Simulation summary

compound, system, method, remark, system potential energy measured from that of the unperturbed target and the free projectile [eV]
"hydroxylated monoclinic HfO2(-111), with 2.3 terminal OH and 2.3 bridging OH per nm², after 3.1 exchanges per nm² of OH for Cl", "one impact of a neutral 25 eV Ar atom, incident along the normal, aimed at a point 0.1 Å from the highest Hf atom, on a line that passes 1.87 Å from O at the top and 0.10 Å from Hf 1.0 Å below the top, slab at 0 K, at the moment of the greatest force on the projectile", DFT (r2SCAN), "not checked against measurements; one trajectory, not a mean", 19.95
F-terminated Si(100)-(2×1) (one F per dimer atom), "one impact of a neutral 25 eV Kr atom, 0° incidence, line of flight 1.31 Å from Si located 2.5 Å under the top and 0.63 Å from Si located 3.9 Å under the top, surface temperature 0 K, at the frame of greatest force on the projectile", r²SCAN+rVV10 on r²SCAN geometries, "not checked against measurements; one trajectory, not a mean", 10.01
amorphous SiO2 with 1.4 free OH groups per nm², "one impact of a neutral 25 eV Kr atom, incident along the normal, aimed at a point 0.1 Å from the highest Si atom, on a line that passes 1.28 Å from O at the top and 1.96 Å from H 0.1 Å above the top, slab at 0 K, at the moment of the greatest force on the projectile", PBEsol on r²SCAN geometries, "not checked against measurements; one trajectory, not a mean; a learned potential made the glass", 10.22
bare (100)-oriented TiN surface, "one impact of a neutral 25 eV H atom, incident along the normal, aimed at a point 0.1 Å from the highest Ti atom, on a line that passes 0.10 Å from Ti 0.2 Å below the top and 0.10 Å from N 2.2 Å below the top, slab at 0 K, at the moment of the greatest force on the projectile", RPBE on r²SCAN geometries, "not checked against measurements; the pseudopotentials make the closest collision's repulsion too high; one trajectory, not a mean; leaves out the loss to the electrons, which may be larger", 24.57
"β-Si3N4(0001) (clean, reconstructed surface)", "one impact of a neutral 25 eV He atom, perpendicular impact, aimed 1.78 Å laterally from a N atom 0.8 Å beneath the top and 0.46 Å from a Si atom 1.9 Å beneath the top, 0 K slab, at the instant of greatest force on the projectile", PBEsol on r²SCAN geometries, "not checked against measurements; the pseudopotentials make the closest collision's repulsion too low; one trajectory, not a mean", 16.24
free sheet of graphene, "one impact of a neutral 25 eV Ar atom, incident along the normal, aimed at a point 0.1 Å from the middle of the widest gap between the top atoms, on a line that passes 1.32 Å from C at the top and 1.36 Å from C at the top, slab at 0 K, at the moment of the greatest force on the projectile", PBEsol on r²SCAN geometries, "not checked against measurements; one trajectory, not a mean", 13.65
bare (100)-oriented MgO surface, "one impact of a neutral 15 eV Ar atom, incident along the normal, aimed at a point 0.1 Å from the middle of the widest gap between the top atoms, on a line that passes 1.40 Å from O at the top and 1.45 Å from Mg at the top, slab at 0 K, at the moment of the greatest force on the projectile", PBEsol on r²SCAN geometries, "not checked against measurements; one trajectory, not a mean", 7.69